Relaxed structures from a DFT study of an ordered monolayer of the amine C8H19N (R-NH2 → RNH2*, R = octyl) on bare Ti(0001)

They can include metastable forms, forms that only their symmetry keeps from distorting, and reference structures, such as a clean host or a free molecule. Many lattices were held, and may come from another functional. Learned potentials proposed many of the starting structures, and made any amorphous part.

A slab (16 C, 38 H, 2 N and 20 Ti atoms), relaxed in rev-vdW-DF2 with the first 10 atoms held:
76
Lattice="-7.319 2.5354 0 0 -5.0707 0 0 0 36" pbc="T T F"
Ti -2.928 -3.38 1
Ti 0 -3.381 1
Ti -4.391 -0.845 1
Ti -1.464 -0.845 1
Ti -5.855 1.69 1
Ti -1.464 -4.226 3.313
Ti -5.855 -1.69 3.313
Ti -2.928 -1.69 3.313
Ti 0 -1.69 3.313
Ti -4.391 0.845 3.313
Ti -3.036 -3.4 5.653
Ti -0.043 -3.275 5.665
Ti -1.32 -0.866 5.665
Ti -4.336 -0.721 5.678
Ti -5.826 1.635 5.734
Ti -1.499 -4.242 7.716
Ti -5.82 -1.664 7.743
Ti -2.895 -1.731 7.713
Ti -7.227 0.866 8.171
Ti -4.352 0.835 8.271
H -1.3 -1.973 10.252
N -0.342 -1.59 10.387
H -3.342 -0.068 10.467
N -4.166 0.556 10.515
H -4.97 -0.061 10.706
H -1.135 0.305 10.719
H -7.115 0.206 10.851
H -6.724 -2.348 10.987
C -0.358 -0.342 11.174
H -4.745 -2.664 11.307
H -3.02 -2.994 11.359
C -4.01 -3.457 11.53
C -0.59 -0.531 12.668
H -1.577 -1.004 12.837
C -4.15 1.148 12.981
H -1.298 -3.597 13.081
H -5.111 0.609 13.103
H -7.16 1.298 13.075
H -6.866 -1.248 13.196
H -3.359 0.414 13.223
C -0.508 -4.284 13.436
H -4.894 -2.024 13.693
H -3.144 -2.198 13.812
C -4.097 -2.745 13.956
C -0.616 -4.46 14.95
H -1.563 0.089 15.191
H -7.128 -2.597 15.298
C -4.232 -3.128 15.429
H -1.364 -2.477 15.374
H -6.927 -0.083 15.456
H -5.174 1.38 15.58
H -3.42 -3.824 15.711
C -0.55 -3.143 15.717
H -5.032 -1.224 16.076
H -3.276 -1.343 16.195
C -4.213 -1.913 16.359
C -0.632 -3.306 17.234
H -1.556 -3.859 17.496
H -7.114 -1.404 17.585
H -1.451 -1.347 17.618
H -7.012 1.115 17.691
C -4.34 -2.271 17.839
H -5.283 -2.829 17.997
C -0.61 -1.97 17.974
H -3.532 -2.972 18.122
H -5.082 -0.335 18.453
H -3.345 -0.542 18.679
C -4.315 -1.064 18.776
C -0.678 -2.111 19.493
H -1.58 -2.665 19.799
H -7.124 -0.124 19.882
H -0.706 -1.128 19.992
C -4.552 -1.453 20.235
H -5.534 -1.94 20.359
H -3.786 -2.164 20.585
H -4.525 -0.578 20.903

A slab (16 C, 38 H, 2 N and 20 Ti atoms), relaxed in rev-vdW-DF2 with the first 10 atoms held:
76
Lattice="-7.319 2.5354 0 0 -5.0707 0 0 0 36" pbc="T T F"
Ti -2.928 -3.38 1
Ti 0 -3.381 1
Ti -4.391 -0.845 1
Ti -1.464 -0.845 1
Ti -5.855 1.69 1
Ti -1.464 -4.226 3.313
Ti -5.855 -1.69 3.313
Ti -2.928 -1.69 3.313
Ti 0 -1.69 3.313
Ti -4.391 0.845 3.313
Ti -2.795 -3.417 5.676
Ti -7.314 -0.934 5.748
Ti -4.512 -0.867 5.653
Ti -1.503 -0.749 5.656
Ti -5.783 1.774 5.653
Ti -2.951 -1.694 7.704
Ti -4.365 0.787 7.731
Ti -7.308 0.864 7.723
Ti -1.446 -4.278 8.212
Ti -5.839 -1.818 8.213
H -2.225 -2.894 10.161
N -1.725 -3.77 10.424
N -5.657 -1.766 10.465
H -4.627 -1.693 10.499
H -6.024 -0.824 10.667
H -0.837 -3.458 10.835
H -3.486 0.318 10.897
H -7.152 1.927 10.99
H -5.501 1.408 11.314
C -6.18 -2.795 11.389
C -2.514 0.515 11.388
H -2.031 -0.472 11.511
H -3.27 -2.929 12.596
C -2.714 -3.877 12.743
C -6.326 -2.326 12.836
H -6.904 -1.379 12.85
H -1.733 -3.593 13.169
H -5.334 -2.08 13.258
H -0.67 -1.11 13.26
H -4.443 0.026 13.292
C -3.46 0.292 13.725
C -7.029 1.719 13.728
H -2.91 -0.664 13.827
H -6.422 0.796 13.779
H -4.242 -3.229 15.021
H -0.571 -4.444 15.09
C -3.666 0.9 15.112
C -7.294 2.23 15.145
H -2.687 -3.885 15.54
H -6.336 -2.556 15.62
H -1.656 -1.605 15.555
H -5.358 -0.342 15.632
C -0.7 -1.316 16.034
H -0.103 -2.246 16.097
C -4.385 -0.048 16.072
H -3.802 -0.985 16.161
C -0.977 -0.796 17.445
H -1.568 0.137 17.38
H -5.198 1.476 17.375
C -4.617 0.538 17.464
H -2.668 -2.077 17.841
H -0.022 -0.513 17.926
H -3.646 0.83 17.907
H -6.304 -0.713 17.965
C -1.717 -1.799 18.332
H -1.128 -2.732 18.4
C -5.339 -0.415 18.417
H -4.752 -1.347 18.516
C -1.998 -1.267 19.736
H -2.556 -0.318 19.695
H -6.159 1.124 19.726
C -5.579 0.19 19.799
H -2.591 -1.979 20.331
H -1.062 -1.074 20.285
H -4.628 0.435 20.298
H -6.132 -0.498 20.457

A slab (16 C, 38 H, 2 N and 20 Ti atoms), relaxed in rev-vdW-DF2 with the first 10 atoms held:
76
Lattice="-7.319 2.5354 0 0 -5.0707 0 0 0 36" pbc="T T F"
Ti -2.928 -3.38 1
Ti 0 -3.381 1
Ti -4.391 -0.845 1
Ti -1.464 -0.845 1
Ti -5.855 1.69 1
Ti -1.464 -4.226 3.313
Ti -5.855 -1.69 3.313
Ti -2.928 -1.69 3.313
Ti 0 -1.69 3.313
Ti -4.391 0.845 3.313
Ti -4.248 -0.881 5.649
Ti -5.97 1.676 5.645
Ti -2.951 -3.26 5.693
Ti -7.265 -0.72 5.669
Ti -1.45 -0.887 5.753
Ti -5.815 -1.699 7.691
Ti -4.429 0.787 7.692
Ti -1.441 -4.187 7.77
Ti -2.852 -1.61 8.249
Ti -7.317 0.905 8.224
H -3.343 -3.187 10.086
H -4.35 -1.889 10.267
N -3.368 -2.194 10.413
H -6.012 0.546 10.412
N -6.979 0.917 10.441
H -0.264 -2.379 10.784
H -6.382 -2.201 10.849
H -0.773 0.023 11.09
C -7.089 2.13 11.273
C -3.036 -2.154 11.848
H -1.974 -2.44 11.973
H -2.579 -0.052 12.129
H -4.298 -0.444 12.226
H -3.624 -2.921 12.391
C -3.289 -0.805 12.511
C -6.84 1.923 12.765
H -5.83 1.495 12.919
H -0.234 -1.36 13.161
H -6.198 -1.129 13.22
H -0.627 -3.905 13.295
C -6.977 -1.843 13.551
C -3.194 -0.939 14.034
H -2.224 -1.406 14.297
H -3.967 -1.652 14.377
H -2.541 -4 14.53
H -4.296 0.854 14.547
C -3.341 0.362 14.819
C -6.899 -2.019 15.067
H -5.937 -2.499 15.334
H -0.367 -0.19 15.394
H -0.676 -2.754 15.548
H -6.241 -0.009 15.528
C -7.042 -0.707 15.838
C -3.301 0.13 16.33
H -4.102 -0.581 16.608
H -2.351 -0.374 16.595
H -4.398 -3.167 16.904
H -2.645 -2.955 16.903
C -3.447 -3.671 17.166
C -7.009 -0.879 17.356
H -0.488 -4.116 17.665
H -6.056 -1.361 17.65
H -0.798 -1.62 17.824
H -6.367 1.133 17.809
C -7.165 0.435 18.122
C -3.419 1.128 18.671
H -4.182 0.366 18.913
H -2.446 0.673 18.939
H -4.657 -2.27 19.315
H -2.915 -1.91 19.288
C -3.658 -2.693 19.515
C -7.133 0.26 19.639
H -0.628 -2.936 19.981
H -6.182 -0.19 19.969
H -7.244 1.224 20.162
H -3.599 -2.91 20.592

A slab (8 C, 19 H, 1 N and 12 Ti atoms), relaxed in rev-vdW-DF2 with the first 6 atoms held:
40
Lattice="4.3914 2.5354 0 -4.3914 2.5354 0 0 0 36" pbc="T T F"
Ti -2.928 1.69 1
Ti 0 1.69 1
Ti 2.928 1.69 1
Ti -1.464 0.845 3.313
Ti 1.464 0.845 3.313
Ti 0 3.381 3.313
Ti 0.089 1.636 5.683
Ti -2.917 1.792 5.675
Ti -1.544 4.178 5.673
Ti 0.012 3.393 7.741
Ti 2.926 3.374 7.739
Ti -2.865 3.39 8.245
H 0.134 1.052 10.283
N 1.142 0.858 10.448
H -3.185 2.402 10.716
H 1.794 2.745 11.069
H -0.634 3.797 11.26
C 1.672 1.736 11.511
C -1.389 3.791 12.07
H 0.943 1.814 12.341
H -1.484 2.736 12.396
H -0.87 0.636 12.93
H 1.174 4.291 13.222
C 3.427 2.118 13.26
C 0.334 4.226 13.938
H 2.616 2.113 14.013
H 0.264 3.158 14.225
H 0.694 1.057 14.909
H -1.594 2.255 15.178
C -3.743 2.52 15.184
C -2.441 2.124 15.878
H 4.202 2.43 15.9
H 1.922 3.578 16.115
H 2.243 1.457 16.924
H -0.008 2.645 17.182
C -2.174 2.911 17.161
C -0.873 2.507 17.851
H -3.022 2.774 17.855
H -0.896 1.444 18.144
H -0.692 3.1 18.762

A slab (8 C, 19 H, 1 N and 12 Ti atoms), relaxed in rev-vdW-DF2 with the first 6 atoms held:
40
Lattice="4.3914 2.5354 0 -4.3914 2.5354 0 0 0 36" pbc="T T F"
Ti -2.928 1.69 1
Ti 0 1.69 1
Ti 2.928 1.69 1
Ti -1.464 0.845 3.313
Ti 1.464 0.845 3.313
Ti 0 3.381 3.313
Ti 0.078 1.627 5.678
Ti 2.827 1.647 5.685
Ti -2.921 1.788 5.677
Ti -0.001 3.369 7.733
Ti 2.918 3.38 7.753
Ti -2.957 3.349 8.236
H -1.843 3.971 10.438
N 1.61 0.995 10.465
H 0.44 2.709 10.646
H -2.667 2.584 10.853
H -0.277 1.249 11.341
C 0.67 1.814 11.258
H 2.172 2.744 12.494
C 1.19 2.245 12.626
H 0.01 4.054 12.631
H 1.377 1.363 13.27
C 0.223 3.207 13.315
H -0.751 2.701 13.471
H -2.692 1.728 14.489
H -0.461 0.491 14.61
C 0.728 3.755 14.648
H 0.939 2.916 15.338
C -0.253 4.724 15.305
H -1.224 4.212 15.454
H 1.188 0.749 16.496
C 0.23 0.212 16.644
H -1.005 1.986 16.621
C -0.781 1.147 17.306
H 0.458 4.446 17.332
H 2.656 3.139 17.439
H 0.63 2.26 18.547
C -0.308 1.69 18.654
H -1.056 2.359 19.108
H -0.116 0.87 19.365

A slab (8 C, 19 H, 1 N and 12 Ti atoms), relaxed in rev-vdW-DF2 with the first 6 atoms held:
40
Lattice="4.3914 2.5354 0 -4.3914 2.5354 0 0 0 36" pbc="T T F"
Ti -2.928 1.69 1
Ti 0 1.69 1
Ti 2.928 1.69 1
Ti -1.464 0.845 3.313
Ti 1.464 0.845 3.313
Ti 0 3.381 3.313
Ti 0.076 1.639 5.672
Ti 2.833 1.66 5.677
Ti -2.916 1.803 5.69
Ti -0.016 3.383 7.734
Ti -1.456 0.852 7.758
Ti 1.43 0.891 8.232
H -1.934 2.639 10.425
N -2.806 3.199 10.443
H -3.584 2.553 10.637
H 2.421 2.475 11.053
C 1.666 1.759 11.429
H 0.695 2.289 11.407
C 2.018 1.296 12.842
H -1.381 3.337 12.818
H 0.842 4.542 12.817
H 0.017 0.856 13.545
H 2.139 2.189 13.485
C -3.392 2.883 13.475
H -1.976 1.895 14.776
H 0.284 3.088 14.834
C -2.965 2.39 14.858
H -2.808 3.258 15.526
C 0.435 3.959 15.503
H -0.556 4.449 15.583
H -0.26 1.622 16.843
H 1.861 2.981 16.808
C 0.868 3.466 16.883
C -0.124 2.49 17.516
H -1.116 2.976 17.582
H 1.006 4.333 17.558
H 1.285 1.5 18.858
C 0.306 2.009 18.9
H -0.421 1.302 19.33
H 0.406 2.855 19.601

A slab (16 C, 38 H, 2 N and 28 Ti atoms), relaxed in rev-vdW-DF2 with the first 14 atoms held:
84
Lattice="-10.2465 2.5354 0 0 -5.0707 0 0 0 36" pbc="T T F"
Ti -5.855 -3.381 1
Ti -2.928 -3.381 1
Ti 0 -3.381 1
Ti -7.319 -0.845 1
Ti -4.391 -0.845 1
Ti -1.464 -0.845 1
Ti -8.783 1.69 1
Ti -1.464 -4.226 3.313
Ti -8.783 -1.69 3.313
Ti -5.855 -1.69 3.313
Ti -2.928 -1.69 3.313
Ti 0 -1.69 3.313
Ti -7.319 0.845 3.313
Ti -4.391 0.845 3.313
Ti -0.014 -3.523 5.616
Ti -5.945 -3.423 5.689
Ti -2.894 -3.289 5.682
Ti -4.319 -0.92 5.686
Ti -7.312 -0.755 5.676
Ti -1.567 -0.844 5.701
Ti -8.694 1.649 5.7
Ti -0.013 -1.752 7.703
Ti -4.39 0.845 7.74
Ti -1.509 -4.191 7.819
Ti -8.726 -1.662 7.766
Ti -5.855 -1.693 7.772
Ti -2.9 -1.705 8.265
Ti -7.327 0.804 8.271
H -3.546 -0.66 10.428
H -8.283 1.763 10.407
N -2.989 -1.532 10.475
N -7.726 0.892 10.468
H -8.403 0.135 10.639
H -3.638 -2.28 10.759
H -0.871 -3.238 10.96
H -1.094 -0.775 10.966
H -5.85 -0.947 11.114
H -5.861 -3.515 11.157
C -1.877 -1.393 11.445
C -6.716 0.974 11.547
C -1.308 -2.743 11.853
C -6.252 -0.405 11.993
H -2.133 -3.397 12.204
H -7.126 -0.988 12.346
H -2.227 -0.854 12.348
H -7.127 1.522 12.418
H -9.45 -1.927 12.643
H -9.681 0.573 12.61
H -4.326 0.243 12.738
H -4.317 -2.269 12.905
C -0.268 -2.6 12.964
C -5.215 -0.305 13.112
C -9.96 -1.395 13.472
C -4.775 -1.646 13.697
H -0.556 -4.584 13.773
H -0.717 -2.053 13.816
H -5.624 0.322 13.929
H -5.665 -2.206 14.04
H -8.148 -0.594 14.351
H -7.967 1.957 14.427
H -2.936 -0.867 14.531
H -2.791 -3.391 14.572
C -9.005 -1.227 14.655
C -3.79 -1.493 14.857
C -8.487 -2.545 15.224
C -3.261 -2.82 15.398
H -9.52 -0.664 15.456
H -9.344 1.893 15.528
H -4.276 -0.93 15.677
H -4.107 -3.44 15.751
H -6.703 -1.712 16.118
H -1.409 -2.024 16.177
H -6.458 0.829 16.171
H -1.236 -4.563 16.251
C -7.544 -2.366 16.415
C -2.249 -2.652 16.532
C -7.005 1.382 16.954
C -1.712 -3.981 17.058
H -8.077 -1.826 17.219
H -7.824 0.731 17.301
H -2.719 -2.087 17.358
H -2.525 0.472 17.473
H -6.316 1.535 17.8
H -0.964 -3.834 17.852

A slab (16 C, 38 H, 2 N and 28 Ti atoms), relaxed in rev-vdW-DF2 with the first 14 atoms held:
84
Lattice="-10.2465 2.5354 0 0 -5.0707 0 0 0 36" pbc="T T F"
Ti -5.855 -3.381 1
Ti -2.928 -3.381 1
Ti 0 -3.381 1
Ti -7.319 -0.845 1
Ti -4.391 -0.845 1
Ti -1.464 -0.845 1
Ti -8.783 1.69 1
Ti -1.464 -4.226 3.313
Ti -8.783 -1.69 3.313
Ti -5.855 -1.69 3.313
Ti -2.928 -1.69 3.313
Ti 0 -1.69 3.313
Ti -7.319 0.845 3.313
Ti -4.391 0.845 3.313
Ti -10.236 -0.947 5.576
Ti -5.954 -3.374 5.672
Ti -4.341 -0.914 5.679
Ti -1.529 -0.868 5.688
Ti -7.285 -0.718 5.699
Ti -8.691 1.663 5.697
Ti -2.906 -3.317 5.765
Ti -10.221 0.757 7.718
Ti -1.362 -4.221 7.813
Ti -8.727 -1.671 7.765
Ti -5.862 -1.726 7.81
Ti -4.509 0.8 7.781
Ti -2.913 -1.604 8.033
Ti -7.313 0.809 8.31
N -2.838 0.074 9.731
H -2.079 -4.29 9.928
H -2.285 -1.99 10.02
H -3.725 0.575 9.99
H -8.335 1.782 10.423
N -7.777 0.913 10.502
C -2.643 -1.101 10.631
H -8.457 0.154 10.66
H -3.613 -1.371 11.076
H -5.945 -3.458 11.24
H -5.896 -0.9 11.163
H -0.677 -0.44 11.165
H -0.742 -2.871 11.499
C -6.793 1.006 11.606
C -1.553 -0.892 11.676
C -6.308 -0.369 12.045
C -1.136 -2.219 12.307
H -7.174 -0.967 12.395
H -1.896 -0.173 12.444
H -7.234 1.534 12.476
H -2.024 -2.737 12.721
H -4.38 0.278 12.787
H -4.422 -2.253 12.947
H -9.459 1.024 12.994
H -9.423 -1.479 13.131
C -5.27 -0.266 13.164
C -0.079 -2.07 13.399
C -4.837 -1.611 13.748
C -9.854 -0.876 13.956
H -5.673 0.363 13.982
H -5.728 -2.146 14.128
H -0.48 -1.446 14.221
H -0.484 -3.984 14.317
H -2.918 -0.939 14.488
H -2.965 -3.455 14.711
H -7.962 -0.165 14.737
H -7.906 -2.68 14.78
C -3.812 -1.468 14.873
C -8.833 -0.754 15.087
C -3.383 -2.795 15.497
C -8.351 -2.105 15.614
H -4.228 -0.812 15.662
H -4.274 -3.322 15.89
H -9.276 -0.174 15.92
H -9.222 -2.695 15.954
H -1.485 -2.066 16.23
H -1.425 -4.593 16.432
H -6.46 -1.396 16.441
C -2.355 -2.629 16.618
C -7.342 -1.98 16.754
H -6.988 -2.967 17.094
C -1.884 -3.957 17.207
H -2.789 -2.001 17.417
H -7.788 -1.467 17.622
H -2.727 0.55 17.637
H -1.139 -3.808 18.004

A slab (16 C, 38 H, 2 N and 28 Ti atoms), relaxed in rev-vdW-DF2 with the first 14 atoms held:
84
Lattice="5.8552 5.0707 0 -7.319 2.5354 0 0 0 36" pbc="T T F"
Ti -2.928 1.69 1
Ti 0 1.69 1
Ti -4.391 4.226 1
Ti -1.464 4.226 1
Ti 1.464 4.226 1
Ti 4.391 4.226 1
Ti 0 6.761 1
Ti -1.464 0.845 3.313
Ti -5.855 3.381 3.313
Ti -2.928 3.381 3.313
Ti 0 3.381 3.313
Ti 2.928 3.381 3.313
Ti -1.464 5.916 3.313
Ti 1.464 5.916 3.313
Ti -2.84 1.677 5.644
Ti 1.45 4.308 5.609
Ti 0.114 1.687 5.702
Ti -4.468 4.105 5.651
Ti 4.422 4.123 5.695
Ti -1.463 4.303 5.723
Ti -0.072 6.815 5.746
Ti 2.789 3.306 7.694
Ti -1.385 0.834 7.758
Ti -3.02 3.374 7.758
Ti 0.042 3.386 7.783
Ti 1.47 5.984 7.808
Ti -1.39 6.058 8.128
Ti -5.774 3.388 8.352
H -2.981 5.193 9.927
H 4.421 4.257 10.232
N -2.314 5.936 10.253
H 1.209 2.017 10.538
N -5.88 3.541 10.563
H 0.55 0.53 10.768
H -3.422 1.78 11.043
H -1.808 3.516 11.213
H 0.805 6.23 11.166
H -0.235 4.297 11.269
H -4.074 4 11.508
C -4.892 3.274 11.639
C -1.901 5.631 11.643
C -4.338 1.845 11.66
C -1.222 4.275 11.769
H -1.226 6.428 12.004
H -2.787 5.652 12.306
H -5.361 3.49 12.618
H 1.933 4.356 12.587
H -0.885 1.762 12.776
H 3.487 5.15 12.86
H 0.64 2.593 13.115
C 1.778 6.458 13.098
C -1.101 3.863 13.235
C 2.448 5.09 13.238
C -0.415 2.515 13.439
H -3.459 2.142 13.621
H 0.813 6.442 13.644
H -2.112 3.826 13.682
H -0.553 4.642 13.8
H 2.797 2.509 14.223
H 5.726 5.016 14.412
C 2.442 4.595 14.688
H -3.068 5.938 14.677
C -0.472 2.026 14.887
C 3.18 3.278 14.923
H -5.987 3.368 14.855
H 1.392 4.486 15.02
C 0.264 0.707 15.115
H -1.53 1.914 15.188
H 2.878 5.375 15.342
H -0.052 2.802 15.555
H -3.897 3.197 15.886
H -0.953 5.694 16.033
C 3.049 2.759 16.357
H -2.457 4.079 16.433
C 0.154 0.177 16.544
H 1.978 2.643 16.601
C -3.542 3.971 16.587
H 0.501 6.562 16.569
C -0.582 6.453 16.741
H 4.941 5.133 16.804
H 3.434 3.522 17.058
H 0.555 0.93 17.247
H -3.698 3.593 17.61
H -0.721 6.058 17.759
